1. Al4CuRu(101) (space group P4/mmm), 13.4 Å film: DFT-LDA (remark: doubtful: it includes the strain energy of another functional's geometry) surface energy γ 1.4 J/m²
2. Cs3F2Cl(10-10) (space group P-3m1), 7.6 Å film: PBEsol+D3(BJ) (remark: doubtful: it includes the strain energy of another functional's geometry) surface energy γ 0.4 J/m²
3. UN2(111) (space group Fm-3m), 12.1 Å film: r²SCAN surface energy γ 1.2 J/m²
4. V5Ge(100) (space group Cmmm), 6.2 Å film: r2SCAN+D3(BJ)-ATM+SOC surface energy γ 2.9 J/m²
5. Al4NiCoRu2(100) (space group I4/mmm), 10.4 Å film: TM (remark: doubtful: it includes the strain energy of another functional's geometry) surface energy γ 2.6 J/m²
6. NiNaO2(010) (space group P21/c), 6.0 Å film: r²SCAN surface energy γ 1.2 J/m²
7. ZrTiAg (space group P4/nmm), (110) surface, 9.8 Å film: GGA-PBEsol surface energy γ 1.8 J/m²
8. CsKCd2Sb2 (space group P-3m1), (11-20) surface, 4.8 Å film: GGA-PBEsol surface energy γ 0.3 J/m²